DFT results

ZrTa3V8 (P3m1)
functional: PBEsol
density of states within about 0.4 eV of the Fermi level: 1.125 states/eV per atom

KF (Pm-3m), (110) surface, 9.0 Å film
functional: LDA
theoretical smallest direct gap: 4.856 eV
observed: bulk KF (Fm-3m): band gap 11.0 eV